Calculated properties

An In atom (bonded to 6 O; to 5 O without the defect; 2.60 Å from the defect) at interstitial H (charge +1; as a hydroxyl; nearest metals Ga at 2.3 Å, Zn at 2.6 Å, In at 2.6 Å, Zn at 3.1 Å and Zn at 3.4 Å) in low-density a-InGaZnO$_4$ model with ρ = 5.24 g·cm⁻³ was studied in LAK on r2SCAN geometries (remark: such values missed their lab check, which had only other elements; a learned potential made the glass; the sign means little, as η is near 1), where its ¹¹⁵In nuclear quadrupole coupling constant (C_Q) equals -215 MHz.